Computed values

## reaction SiBr2N(CH3)2* → SiBrN(CH3)2* + Br* on Si-terminated ZrSi2(021) (axes c < a < b)
rev-vdW-DF2 results
remark: not checked against measurements
ΔE_rxn (species adsorbed separately): -0.81 eV

## α-cristobalite SiO2(101) with 4.9 single Si-OH groups per nm², reaction O-WF5* + GeH4 → O-WHF4* + GeH3F (ligand swap with a co-reactant; following O-H* + WF6 → O-WF5* + HF; the grafted W is bonded to one O of the surface), 1.63 nm² cell
ωB97M-V//r2SCAN+rVV10 results
remark: not checked against measurements
binding energy before reaction (negative if bound): -0.29 eV
energy of reaction between isolated reactants and isolated products: 1.15 eV
overall reaction energy at the best site found, separated reactants to separated products: 0.99 eV
reaction energy ΔE, separated reactants → adsorbed products (before desorption): 0.35 eV
desorption energy of the gaseous product: 0.80 eV

## α-Ti (space group P63/mmc), F migration by the interstitial mechanism, path: the lowest for long-range travel
PBEsol results
remark: this method missed its lab check
lowest principal value of the elastic dipole difference, saddle point minus orientation-averaged ground state (positive = expansive): 2.8 eV
intermediate principal value of the saddle-point elastic dipole tensor relative to the orientation-averaged ground state (positive = expansive): 3.6 eV
largest principal value of the saddle-point elastic dipole tensor relative to the orientationally averaged ground-state dipole tensor (positive for lattice expansion): 4.1 eV

## 4H-SiC (space group P63mc), F on C's site, 4H polytype, hexagonal (h) C site, charge -1, F relaxed off the site, no free-carrier scattering, 1e20 defects/cm³, averaged over directions
HSE06 (partly with r2SCAN force constants) + T-matrix and Boltzmann transport results
remark: the same calculation in r2SCAN missed its lab check on dopants that give free carriers; the defect's scattering is probably a little low; from a small supercell, whose images affect the defect strongly
lattice thermal conductivity reduction at 300 K: 63 %
additional thermal resistivity at 300 K: 3.7 m K/kW

## aqueous conversion of [Cu(C4H13N3)(H2O)]⁺ (tetrahedral, singlet, ligand bound by 3 amine N) to [Cu(C4H13N3)]⁺ (T-shaped, singlet, ligand bound by 3 amine N), balanced by liquid water; ligand, in any protonation state: diethylenetriamine
ωB97M-V/SMD//B3LYP-D4 with 12 explicit outer waters and a learned potential's vibrations results
remark: not checked against measurements; unsure by about 10 kJ/mol
ΔG°(25 °C): 19.0 kJ/mol

## ZnO (P63mc) at a doping level of 2.6×10²¹ cm⁻³ (6.25% substitution of Zn by Ca), periodic array of neutral dopants, at the undoped r2SCAN lattice, no spin-orbit coupling
HSE06 on r2SCAN geometries results
remark: not checked against measurements
conduction band velocity renormalization v/v_undoped at the nominal Fermi level for one electron per dopant (corrected for Brillouin-zone folding): 1.01
retained spectral weight (unfolded conduction band, at the level for 1 electron/dopant): 93 %
site-projected CB weight on Ca (at the filling level for 1 electron/dopant): 0.8 %
projection of the pristine host conduction band onto the atom the dopant replaces, at the Fermi energy assuming one electron per dopant: 2.7 %

## a-InGaZnO4 cooled at a rate of 270 × 10¹² K/s, O atom (bonded to 1 In and 2 Ga at 1.87 to 2.20 Å), defect-free, quenched sample 2
r2SCAN results
remark: such values missed their lab check; a learned potential made the glass
¹⁷O quadrupolar coupling constant C_Q: 5.50 MHz
η (EFG): 0.75

## amorphous phase of In-Ga-Zn-O with 1:1:2 cation stoichiometry, Zn atom (bonded to 4 O; 3.07 Å from the defect) at an O vacancy holding one H (charge -1; as H on metal; the missing O was bonded to 2 Ga and 1 Zn; nearest metals In at 1.8 Å, Zn at 2.1 Å, Ga at 2.7 Å, In at 3.0 Å and Ga at 3.1 Å)
r2SCAN results
remark: not checked against measurements; a learned potential made the glass; it may ionize in a larger cell; metals trap two of the electrons, and in HSE06 such forms are almost never as stable as charge +1; without the cell's charged background, about 0.2 eV higher per unit of positive charge; with the core hole its sign may differ
Zn 1s BE shift (initial state only) vs. mean Zn BE of the defect-free film: -0.22 eV
defect-induced initial-state shift in the Zn 1s binding energy of the same atom: -0.14 eV